Cd2SnSTeSe (space group Cmcm) by DFT-r2SCAN → formation energy -0.47 eV/atom
AgSe<sub>8</sub>Y<sub>5</sub> (space group I-4, #82) by SCAN0 → calculated VBM–CBM gap 3.28 eV
AgCaCoSi<sub>2</sub> (space group I-4m2, #119) by DFT (LDA) (remark: doubtful: it includes the strain energy of another functional's geometry) → formation energy -0.38 eV/atom
Be<sub>2</sub>HgSTe<sub>4</sub>Zn<sub>2</sub> (space group P1, #1) by DFT-PBEsol → V/N 24.5 Å3/atom